Compound	Space group	Case	Functional	Remark	Result
polar orthorhombic (Pca21) Hf0.5Zr0.5O2 with Sc on 3.12% of the cation sites and Ta on 3.12% of the cation sites	-	stress-free, one quasi-random Hf15Zr15ScTaO64 cell	DFT-r2SCAN	not checked against measurements	lattice parameter a 5.262 Å; unit-cell parameter b 5.044 Å; c-axis length 5.074 Å
amorphous form of Ga2O3	-	hydroxyl's H at an O vacancy holding two H (charge +2)	LAK on r2SCAN geometries	such values missed their lab check, which had only other elements; a learned potential made the glass	absolute ²H quadrupole coupling constant C_Q, averaged over 4 sites 0.205 MHz; min. absolute ²H QCC (C_Q, 4 sites) 0.153 MHz; ²H nuclear quadrupole coupling constant C_Q (absolute value, maximum over 4 sites) 0.247 MHz; SD (1σ) of abs(C_Q) for ²H over 4 sites 0.041 MHz
dissociation of adsorbed AlF2I into adsorbed AlFI and F on the Al/Rh-terminated RhAl(110) surface	-	-	optB88-vdW//rev-vdW-DF2	the same calculation in rev-vdW-DF2 missed its lab check	transition-state energy referenced to the vapor-phase reactant -1.52 eV
clean Ir(111)	-	C atom (bonded to H and 2 C, and to Ir of the surface; one of 2 alike) of intact adsorbed MgCp2, surface coverage 0.98 nm⁻²	PBEsol ΔSCF on r2SCAN+rVV10 geometries	not checked against measurements; partly dissociated, with a bond stretched by over 18%	core-level C 1s binding-energy shift (relative to C bonded to H, 2 C and Mg in gaseous MgCp2, after adding the adsorbate-free surface's work function) -0.37 eV
SiOCH, modeled as methylated amorphous SiO2 with 2.8 Si-CH3 and 1.4 OH per nm²	-	(ethylcyclopentadienyl)(pyrrolyl)ruthenium adsorbed on a full inhibitor layer of acetic acid (bound by AcOH + OH* → C2H3O2* + H2O; 0.7 per nm²), A = 1.45 nm² per cell	HSE06-D3(BJ)//r2SCAN+rVV10	not checked against measurements; one patch of a glass that a learned potential made; the slab may have a lower form	molecular E_ads, negative for exothermic adsorption -0.76 eV
SiBrCl3* → SiCl3* + Br* on the Si-terminated TaSi2(10-12) surface	-	-	harmonic transition-state theory on RPBE//rev-vdW-DF2	-	log10(k_rev/s⁻¹) at 300 °C, per site at unit coverages 0.5; log10 of the reaction probability per gas-surface collision at 300 °C -12.2
unsupported 6-cation-layer slab model of the (11-20) surface of α-Al2O3 (corundum, R-3c)	-	reference cell for hkl: 4.8 × 4.8 × 13.0 Å, adsorbate loading per face: 5 H2O per 36 Å²	one-shot HSE06 on r2SCAN+rVV10 orbitals and geometries	not checked against measurements; some molecules are loosely bound and turn easily; sensitive to the arrangement of H	IE shift vs. bare film (from bulk E_v, avg. of both faces) -1.51 eV
O interstitial in 1:3:2 (In:Ga:Zn) amorphous In-Ga-Zn oxide	-	at a site where it rests at charge 0 as a peroxide ion, with O bonded to Zn at 2.06 Å, In at 2.16 Å, Zn at 2.17 Å, and O bonded to Zn at 1.94 Å, Zn at 1.99 Å, Fermi level at the conduction band minimum, against ½O2	HISS	a learned potential made the glass; not checked against measurements, and a related check on crystals missed; one site in one model	E_form, charge state 0 1.21 eV; E_form, charge state -2 -2.17 eV
Cu2O(100) with 5.6×10¹⁴ cm⁻² bridging OH (copper native oxide model)	-	reaction Ru(C6H6)(chd) → Ru(C6H6)* + chd (Ru(C6H6)(chd) = (benzene)(1,3-cyclohexadiene)ruthenium), 10 Pa gas pressure, 1.43 nm² cell	transition-state theory on r2SCAN+rVV10	this method missed its lab check on sticking probabilities; a lower path may exist; from a constrained structure, not a true saddle; with estimated vibrations	log10 of the pre-exponential factor for the reaction from the adsorbed state in s⁻¹ at 250 °C 11.6; log10 of the rate constant from the adsorbed state in s⁻¹ at 250 °C -15.0
pentatitanium trisilicide	P63/mcm	Ag substituting for Si, chemical potentials bounded by the elemental phases or spontaneous vacancy formation, competing compounds not considered	optB86b-vdW on r2SCAN geometries	not checked against measurements	E_sol(Ag), Ti-rich, μ_Ag = E_bulk(Ag) 0.75 eV; E_sol(Ag), Si-rich, μ_Ag = E_bulk(Ag) 2.82 eV
monoclinic hafnium oxide	-	complex formed by Ba substituting for Hf and N substituting for O, charge -1, at a 3-fold site of O, C1 symmetry, atom: the defect's N, with 1 O, 3 Hf and 1 Ba as neighbours	DFT-r2SCAN	-	single-atom spring constant k_max along the stiffest direction with all other atoms clamped 33.5 eV/Å²; on-site IFC (intermediate axis, other atoms fixed) 18.5 eV/Å²; lowest eigenvalue of the single-atom Hessian (all other atoms frozen) 5.96 eV/Å²
NiSi	Pnma	free-standing 0.47 nm diameter [001] nanowire, 8 atoms per repeat, as Ni4Si4	DFT-r2SCAN	this method missed its lab check on elements' work functions; magnetic here, unlike the bulk, perhaps spuriously	work function 4.67 eV
4H-silicon carbide	P63mc	Ni interstitial defect, 4H, charge q = 0, isotropic average	PBEsol (partly with r2SCAN force constants) + T-matrix and Boltzmann transport	the same calculation in r2SCAN missed its lab check; rough, as it's largely extrapolated to long waves; from a small supercell, whose images affect the defect strongly	phononic thermal conductivity at 300 K with 1 × 10²¹ defects per cubic centimetre 72.3 W/(m·K)
SiH3(NMe2) adsorbed on hydroxylated wurtzite ZnO(0001), with 5.6 bridging OH per nm²	-	undissociated, 0.92 molecules/nm²	RPBE-D3//r2SCAN+rVV10	not checked against measurements; the slab has an unscreened polarization field; a bond of the surface opens	energy of adsorption, negative when adsorption is favorable -1.77 eV
PI2⁻ formation by electron attachment to gas-phase PI3 with loss of a neutral iodine atom	-	-	ωB97M-V//ωB97X-D3(BJ)	not checked against measurements	0 K thermochemical threshold energy -0.31 eV
dangling bond on a Ga atom back-bonded to two As and one O, near the interface between Al2O3 and GaAs(001) terminated by Ga	-	0.8 Å into the GaAs from interface 1, the upper cation-terminated (001) face of GaAs against Al2O3, total charge 0, reaction: Ga-H + H′2 → Ga-H′ + HH′	RPBE	one path at one site in one model; the start was held apart, and is no minimum; a doubtful saddle; no saddle lies above both ends; not checked against measurements	activation energy of the forward reaction 0.00 eV